Computed values

Calculations on BST 50/50 [No. 8] (-3% biaxial strain in the (001) plane) with DFT (PBE) yield a maximum first-shell bond length around strontium of 3.023 Å and a strain along the (001) plane normal of 6.588 %.